We ran HSE06 on r2SCAN geometries on an O atom (bonded to 2 Ga and 2 Zn; 2.98 Å from the defect) at an O vacancy (charge +2; the missing O was bonded to 3 Ga; nearest metals Ga at 2.1 Å, Ga at 2.1 Å, Ga at 2.6 Å, Ga at 2.8 Å and Zn at 2.9 Å) in amorphous GaZnO_x (Ga/Zn = 2/1) (remark: such values missed their lab check; a learned potential made the glass) and found that its quadrupole coupling C_Q of ¹⁷O is 2.47 MHz.
When an anatase cell of 16 TiO2 units with 1 Lu and 1 Ta occupying Ti positions (most stable of the arrangements considered, mechanically free, symmetry Pm) is calculated with r2SCAN+rVV10 (remark: not checked against measurements), the largest displacement of O from its ideal site is 0.22 Å.
When the reaction AsH2C(CH3)3(g) + Cl* → AsHC(CH3)3* + HCl(g) (exchange with a surface group; the molecule's H atom bonds to the surface group's Cl atom, and the rest of the molecule stays on the surface) at a surface Ga atom on otherwise clean GaAs(111)A-2×2 (a neighbouring As bears H, 1.66 nm² cell) is calculated with r2SCAN+rVV10 (remark: not checked against measurements), the adsorption energy before reaction (negative if bound) is -1.01 eV, the reaction energy (from the separated reactants to the separated products) is 0.86 eV, the reaction energy (from the separated reactants to the adsorbed products, before desorption) is 0.61 eV and the desorption energy of the gaseous product is 0.25 eV.
We ran RPBE on Mg/Ni(100), single adatom at a close-packed step and found that its distance to the nearest Ni atom (at the step's foot) is 2.61 Å, its Bader charge (at the step's foot) is 1.29 e and its magnitude of its Hirshfeld spin moment (at the step's foot) is 0.07 μB.
When the Cl_O defect in a-In-Ga-Zn-O with a cation ratio of In:Ga:Zn = 1:4:1 (site-averaged value) is calculated with HSE06 (remark: a learned potential made the glass; not checked against measurements; a lower hop is often missed; one hop doesn't show how mobile it is), the lowest single-hop barrier (charge +1, Cl moves to another place) is 1.78 eV.
We ran HISS on a H–C defect pair (H_i–C_O) in beta-Ga2O3 (at the O site with 3 Ga neighbors (average distance 1.91 Å), spin moment 0 μB in the +1 charge state and 1 μB in the 0 charge state, with the +1 charge state in a metastable structure) (remark: a lower electronic state was found; one charge is never the lowest (negative U); from an extrapolated curve; such values missed their lab check) and found that its relaxation energy (charge 0, from the geometry of charge +1) is 4.21 eV.
We ran r2SCAN+rVV10 on the band of the O-H stretch of hydrogen-bonded OH bonded to Si (mixed with the antisymmetric C-H stretch of CH3 bonded to N; C-H stretch of CH3 bonded to N; the lower in wavenumber of 2 such; one mode per cell) at the reacting site before the step O-Mo(NMe2)3* → O-MoH(NMe2)2* + MeN=CH2 (earlier: Mo(NMe2)4 binds at O-H and loses NMe2 as HNMe2) on α-cristobalite SiO2(101) surface with 4.9 single silanol groups per nm² (cell covering 1.6 square nanometres) (remark: such values missed their lab check in r2SCAN+rVV10) and found that its harmonic wavenumber is 3014 cm-1 and its harmonic wavenumber with D in place of H is 2208 cm-1.
We ran r2SCAN on r2SCAN+rVV10 geometries on the reaction Si-O + HCl → Si-Cl + H-O of one molecule with one Si-O bond in amorphous La2Si2O7 (lowest found in a search over such bonds) (remark: the same calculation in r2SCAN+rVV10 missed its lab check on reaction energies; a learned potential made the glass; the search is unsure in glasses with a metal; includes a lasting rearrangement of the glass) and found that its reaction energy (from the free gas and the empty glass, negative if favourable) is 0.29 eV.
We ran r2SCAN on B bound to the C vacancy in CHf (Fm-3m) (boron with 6 Hf in its first coordination shell) (remark: rough, from a coarse k-mesh) and found that its relaxation volume is 2.4 Å³.
We ran optB86b-vdW on r2SCAN geometries on Bi diffusion by exchange with a vacancy in N3Nb4 (I4/mmm) (Nb-site substitutional–vacancy pair, vacancy also on the Nb site) (remark: the same calculation in r2SCAN missed its lab check) and found that its activation energy of diffusion at a fixed vacancy concentration is 3.00 eV.
When the Si(NHSiH3)(OH)2-NHSiH3 + H3O⁺ acid hydrolysis reaction in water (Si–N cleavage, silicon nitride cluster model) (with 3 extra explicit water molecules and 1 M etchant, via an associative route) is calculated with LC-ωPBE-D3(BJ)/SMD//B3LYP-D4 (remark: this method missed its lab check; in ωB97M-V/SMD it lies below a neighboring minimum, so is no barrier from that side), the Gibbs energy of the second transition state relative to the separated reactants (H transfer, 25 °C) is 28.7 kJ/mol.
When cleavage through a sheet of Al on Cu sites in the (111) plane of Cu (Fm-3m) (18.09 Al per nm² or 1 per primitive cell of the plane, neutral cell, cut between atomic planes 2.06 Å apart) is calculated with r2SCAN (remark: this method missed its lab check), the change in the relaxed work of separation per Al atom (its segregation energy from the crystal to the new surface, negative if it embrittles) is -0.22 eV and the relative change in the relaxed work of separation (from the pure crystal's) is -20.1 %.
When an O atom (neighbours Ga at 1.95 Å (which has 5 O), In at 2.10 Å (5 O), Zn at 2.13 Å (4 O), Zn at 2.13 Å (4 O); 3.1 Å from the defect) at an O vacancy holding one H (charge +1; as H on metal; the missing O was bonded to 3 In and 1 Zn; nearest metals In at 2.2 Å, In at 2.5 Å, Zn at 2.5 Å, In at 2.5 Å and In at 3.0 Å) in amorphous In-Ga-Zn oxide (In:Ga:Zn = 1:3:6) is calculated with LAK on r2SCAN geometries (remark: such values missed their lab check; a learned potential made the glass), the quadrupole coupling C_Q of ¹⁷O is -1.94 MHz and the field-gradient asymmetry η is 0.24.
When the reaction AlI3* → AlI2* + I* on Al/Ir-terminated IrAl(110) precovered with 2.9 PF3 per nm² (1.02 nm² cell) is calculated with RPBE//rev-vdW-DF2 (remark: the saddle has no imaginary mode on a rigid slab; the layer rearranges into a higher form than its reference, and a lower one may exist), the energy of the transition state relative to the gas-phase reactant is -0.57 eV and the energy of the transition state less that on the clean surface, both relative to the gas is 1.34 eV.
When Ti diffusion along the coincidence interface of Mo(001) with TiN(001) (matched at 8:9 surface cells, rotated by 45°, TiN strained by -0.7% and -0.7%) is calculated with r2SCAN (remark: this method missed its lab check; an idealized interface), the migration barrier of the pair of substitutional Ti and a vacancy on Mo sites (along [010]) is 1.80 eV, the migration barrier of the pair of substitutional Ti and a vacancy on Mo sites (along [-100]) is 1.80 eV, the migration barrier of the Ti interstitial or interstitialcy (along [010]) is 2.22 eV and the migration barrier of the Ti interstitial or interstitialcy (along [-100]) is 2.22 eV.
We ran optB88-vdW on rev-vdW-DF2 geometries on an ordered monolayer of the amine C4H11N (R-NH2 → RNH2*, R = butyl) on clean Re(0001) single-crystal surface (coverage 5.08 molecules nm⁻², 1 per surface cell) (remark: not checked against measurements; noisy by about 0.05 eV) and found that its work function of the uncoated surface is 5.25 eV.
We ran r2SCAN on an O atom (bonded to 1 In and 3 Zn; 3.17 Å from the defect) at an O vacancy holding one H (charge +1; as H on metal; the missing O was bonded to 3 In and 1 Zn; nearest metals In at 2.0 Å, In at 2.1 Å, Zn at 2.5 Å, In at 2.6 Å and Zn at 3.2 Å) in amorphous In-Ga-Zn-O (In:Ga:Zn = 2:1:3) (remark: such values missed their lab check; a learned potential made the glass) and found that its quadrupole coupling C_Q of ¹⁷O is -2.65 MHz and its field-gradient asymmetry η is 0.23.
When a La–Ga defect pair (La_Zr–Ga_Zr) in baddeleyite (O2Zr) (charge -1, spin 1/2, about C1 symmetry, nucleus: Zr with 7 O at 2.02 to 2.34 Å, 2.14 Å from the atom with the most spin) is calculated with r2SCAN on HSE06 geometries (remark: this charge is never the stable one; the isotropic part is numerically unsure by about 3 MHz; the isotropic part lacks core polarization; in a test radical the isotropic part was over 25% off the all-electron value), the isotropic ⁹¹Zr hyperfine coupling a is 4.25 MHz.
We ran DD-PBE0 on HSE06 geometries on S on O's site next to Zr on Hf's site in monoclinic HfO2 (P21/c) (charge -1, spin 1/2, on the O site with 3 Hf at a mean 2.08 Å, about C1 symmetry, nucleus: Hf with 7 O at 2.05 to 2.27 Å, 3.16 Å from the atom with the most spin) (remark: hardly checked against measurements for such a metal; the isotropic part lacks core polarization) and found that its isotropic ¹⁷⁷Hf hyperfine coupling a is -13.9 MHz and its axial ¹⁷⁷Hf hyperfine coupling b (A∥ = a + 2b) is 3.61 MHz.
When the Ruddlesden-Popper form of Ca5Sn4O13 (stress-free, space group Cmc21) is calculated with r2SCAN+rVV10 (remark: not checked against measurements), the mean bond length of Ca is 2.402 Å, the shortest bond of Ca is 2.249 Å, the effective coordination number of Ca is 6.1, the largest displacement of Ca from its ideal site is 0.40 Å, the mean bond length of Sn is 2.064 Å and the shortest bond of Sn is 2.043 Å.
We ran rev-vdW-DF2//r2SCAN+rVV10 on the etch step *InCl + HCl(g) → *InCl-Cl + H (on 1 P), where Cl is shared with In (HCl splitting its H-Cl bond; once the site has reacted with 1 HCl) on InP (110) surface, no adsorbates (simulation cell with a 1.47 nm² cross-section parallel to the surface) (remark: not checked against measurements; the product is barely a minimum) and found that its reaction energy (from the separated reactants to the product) is -0.67 eV.
When the O self-interstitial in ordered Hf0.5Zr0.5O2 (Pc) (μ_tot(q = -1) = 1 μB, μ_tot(q = -2) = 0 μB) is calculated with HSE06 (remark: one charge is never the lowest (negative U)), the transition level above valence band (-1/-2) is 1.75 eV and the transition level below conduction band (-1/-2) is 3.87 eV.
When the aqueous cleavage of the Si-O bond of Si(CH3)(OH)2-OSiH3 (a cluster model of a low-k organosilicate) by HF (2 further explicit waters, etchant at 1 mol/L, associative path) is calculated with ωB97M-V/C-PCM//B3LYP-D4 (remark: this method missed its lab check; in ωB97M-V/SMD it lies below a neighboring minimum, so is no barrier from that side), the Gibbs energy of the third transition state relative to the separated reactants (Si-O breaks, 25 °C) is 45.0 kJ/mol.
When a single Pt adatom on Si(111), with one F on each top Si atom is calculated with rev-vdW-DF2 (remark: the same calculation in r2SCAN+rVV10 missed its lab check on metal adatoms; the adatom is metastable, as it's lower once it enters or rearranges the surface; it lies within the top layers, so is no ordinary adatom; an idealized termination), the adsorption energy from the free atom (negative if bound) is -4.677 eV.
We ran r2SCAN on an O atom (bonded to 2 In and 1 Ga; 2.82 Å from the defect) at an O vacancy (charge 0; the missing O was bonded to 1 In and 3 Ga; nearest metals Ga at 1.6 Å, Ga at 1.7 Å, Ga at 2.3 Å, In at 2.7 Å and Ga at 3.2 Å) in amorphous InGaO_x (In/Ga = 1/2) (remark: not checked against measurements; a learned potential made the glass; with the core hole its sign may differ) and found that its initial-state O 1s binding-energy shift (relative to its element's mean in the defect-free film) is -0.43 eV and its initial-state O 1s binding-energy shift (relative to the same atom without the defect) is 0.18 eV.
We ran B3LYP-D4/C-PCM with no outer waters on aqueous [Cd(C4H5O6)(H2O)6]⁺ (capped trigonal prismatic, singlet, ligand bound by 1 carboxyl O, protonated at alcohol O ×2 and carboxyl O; ligand, in any protonation state: L-tartrate) and found that its O-H bond length of the most positive H is 0.978 Å, its zero-point energy is 655.1 kJ/mol and its coordination number of Cd is 7.
We ran PBEsol on rescaled r2SCAN geometries on Cl bound to the Al vacancy in AlCTa2 (P63/mmc) (Cl neighboring 3 Ta, incl. Al vacancy formation, μ_Cl from Cl2(g), μ_Al from pure Al) (remark: not checked against measurements) and found that its solution energy (without zero-point energy) is 2.29 eV and its solution energy (with zero-point energy from r2SCAN) is 2.33 eV.
We ran transition-state theory on r2SCAN+rVV10 on an isolated Si adatom on Ag(110) (remark: this method missed its lab check on barriers) and found that its rate per path of hopping in the second easiest direction (25 °C) is 3.6e-10 s⁻¹, its rate per path of hopping in the second easiest direction (100 °C) is 9.2e-06 s⁻¹, its rate per path of hopping in the second easiest direction (250 °C) is 0.97 s⁻¹ and its rate per path of hopping in the second easiest direction (400 °C) is 590 s⁻¹.
When a vacancy–Ti defect pair (V_Mg–Ti_Mg) in rock salt MgO (charge +1, spin 1/2, about Cs symmetry, nucleus: Ti with 6 O at 1.87 to 2.11 Å, part of the defect, 4.57 Å from the atom with the most spin) is calculated with PBEsol on HSE06 geometries (remark: HSE06, which gave the structure, may spread the hole too far), the net spin on the atom (in its Voronoi cell) is -0.001 electrons.
When an O atom (bonded to 2 In and 2 Zn; 3.06 Å from the defect) at interstitial H (charge +1; as a hydroxyl; nearest metals Zn at 2.3 Å, Zn at 2.4 Å, In at 2.5 Å, In at 2.7 Å and Zn at 2.9 Å) in amorphous InZnO_x (In/Zn = 1/5) is calculated with HSE06 on r2SCAN geometries (remark: such values missed their lab check; a learned potential made the glass), the quadrupole coupling C_Q of ¹⁷O is 4.16 MHz.
When Si on As's site next to interstitial H in cubic BAs (F-43m) (charge 0, atom: Si with 1 H at 1.58 Å and 3 B at 1.98 to 2.00 Å, part of the defect) is calculated with r2SCAN ΔSCF (remark: such values missed their lab check; one k-point can split like atoms by about 0.3 eV; the frozen core may make Si's shifts 10 to 20% too large), the core-level Si 2p binding-energy shift (relative to Si on B's site at charge +1) is -0.99 eV, the initial-state part of the Si 2p shift (relative to Si on B's site at charge +1) is -1.33 eV and the final-state (screening) part of the Si 2p shift (relative to Si on B's site at charge +1) is 0.34 eV.
When outward N migration at the Si-terminated MoSi2(10-11) surface (hexagonal phase) (9.8 nitrogen adatoms per square nanometer (7 per cell), all left on the surface but the most weakly bound, which reaches its best buried site no deeper than 2.15 Å from its best site 2.15 to 4.3 Å down) is calculated with r2SCAN+rVV10 on rescaled rev-vdW-DF2 geometries (remark: not checked against measurements; the layer reconstructs the surface, and other reconstructions may be lower; a whole plane shifted sideways, so it may depend on the slab's size; not the effective barrier, as the route passes a lower minimum that would trap the atom), the energy of the saddle point relative to the starting site (without zero-point energy) is 0.28 eV.